Simulation summary

Compound & Symmetry & Case & Method & Remark & Result & experimental value \\
\hline
wurtzite AlP & - & - & optB88-vdW & - & hole effective mass (harmonic mean over directions) 0.459 mₑ & - \\
2H-S2Sn & #164 & biaxial ε∥ = -1%, (0001) plane & r2SCAN+D3(BJ) & - & hole effective mass (harmonic mean over directions) 0.594 mₑ; ΔE vs. the undeformed cell 2.454 meV atom⁻¹; average in-plane stress (tensile positive) -1.728 GPa & - \\
HfGeO4 & I41md & - & GGA-PBE & - & hole effective mass (harmonic mean over directions) 1.808 mₑ; mixing energy relative to GeO2 and HfO2 in the P42/mnm structure 83.25 meV atom⁻¹ & - \\
B3 AlAs & - & - & PBE+D4 & - & hole effective mass (harmonic mean over directions) 0.241 mₑ & - \\
AlB2N3 & #119 & - & GGA-PBEsol & doubtful & hole effective mass (harmonic mean over directions) 0.781 mₑ & - \\
antifluorite Na2Se & #225 & - & TASK & - & hole effective mass (harmonic mean over directions) 1.262 mₑ & - \\
rutile MgF2 & P42/mnm & +2% uniaxial strain along [001] & GGA-PBEsol & - & hole effective mass (harmonic mean over directions) 2.971 mₑ; ΔE vs. the undeformed cell 1.777 meV atom⁻¹; longitudinal stress in uniaxial tension (+) or compression (−) 3.075 GPa & - \\
BaAlGeH & P3m1 & +2% biaxial strain in the (0001) plane & LDA (VWN) & - & hole effective mass (harmonic mean over directions) 0.511 mₑ & - \\
diamond (C) & - & [001] axis strained uniaxially by +0.8% & GGA-PBEsol & - & hole effective mass (harmonic mean over directions) 0.339 mₑ; ΔE vs. the undeformed cell 1.113 meV atom⁻¹; longitudinal stress in uniaxial tension (+) or compression (−) 8.245 GPa & C (diamond, Fd-3m): hole mass = 1.1 m_e (single crystal, 1e+16 carriers per cm³, 300 K, type IIb, p-type, optical) \\
CaZn2P2 & P-3m1 & -1% uniaxial strain along [0001] & RPBE+D3 & - & hole effective mass (harmonic mean over directions) 0.232 mₑ; ΔE vs. the undeformed cell 0.671 meV atom⁻¹; longitudinal stress in uniaxial tension (+) or compression (−) -1.020 GPa & - \\
BeS2Zn & #156 & uniaxial [0001] strain of +3%, laterally clamped & GGA-PBEsol & - & hole effective mass (harmonic mean over directions) 0.527 mₑ; ΔE vs. the undeformed cell 8.228 meV atom⁻¹; longitudinal stress in uniaxial tension (+) or compression (−) 5.349 GPa & - \\
Li4H3Cl & Pm-3m & - & GGA-PBE & doubtful & hole effective mass (harmonic mean over directions) 1.442 mₑ & - \\
HgNa2O2 & #139 & biaxial ε∥ = -4.5%, (001) plane & GGA-PBEsol & doubtful & hole effective mass (harmonic mean over directions) 1.800 mₑ & - \\
zinc-blende GeSi & - & at a pressure of 1 GPa & LDA & - & hole effective mass (harmonic mean over directions) 0.167 mₑ & - \\
wurtzite AlN & #186 & biaxial ε∥ = +2%, (0001) plane & r²SCAN & - & hole effective mass (harmonic mean over directions) 0.668 mₑ; ΔE vs. the undeformed cell 11.90 meV atom⁻¹; average in-plane stress (tensile positive) 9.092 GPa & - \\
antifluorite Rb2S & - & - & PW91 & doubtful & hole effective mass (harmonic mean over directions) 2.721 mₑ & - \\
CCaN2 & #166 & lattice parameters set to CdCN2 values & LDA & - & hole effective mass (harmonic mean over directions) 0.698 mₑ & - \\
Al2AsInP2 & #156 & - & WC & - & hole effective mass (harmonic mean over directions) 0.219 mₑ & - \\
Mg2ZnO3 & I4/mmm & +2.25% biaxial strain in the (001) plane & MS2 & - & hole effective mass (harmonic mean over directions) 0.883 mₑ & - \\
NaN3 & R-3m & +3% uniaxial strain along [0001], other dimensions held & GGA-PBEsol & - & hole effective mass (harmonic mean over directions) 2.330 mₑ; ΔE vs. the undeformed cell 3.524 meV atom⁻¹; longitudinal stress in uniaxial tension (+) or compression (−) 2.716 GPa & - \\
AlAsB2P2 & #119 & - & LDA & - & hole effective mass (harmonic mean over directions) 0.282 mₑ; modulus of rigidity (Hill average) 94.62 GPa; VRH Young's modulus 227.1 GPa; elastic tensor component C11 264.2 GPa; elastic tensor component C12 29.93 GPa & - \\
InN2Sc & #160 & - & GGA-PBE & - & hole effective mass (harmonic mean over directions) 0.925 mₑ & - \\
BrKO3 & #160 & - & r²SCAN & - & hole effective mass (harmonic mean over directions) 1.475 mₑ & - \\
zinc-blende TeZn & - & biaxial ε∥ = -1.5%, (110) plane & GGA-PBEsol & - & hole effective mass (harmonic mean over directions) 0.197 mₑ; modulus of rigidity (Hill average) 24.21 GPa; VRH Young's modulus 63.50 GPa; ΔE vs. the undeformed cell 4.809 meV atom⁻¹; Poisson's ratio (Hill) 0.311 & unstrained TeZn (F-43m): hole mass = 0.65 m_e (298 K), shear modulus = 23.5 GPa, Poisson's ratio = 0.3; unstrained TeZn (zincblende, F-43m): Young's modulus = 64 GPa (isotropic polycrystal average) \\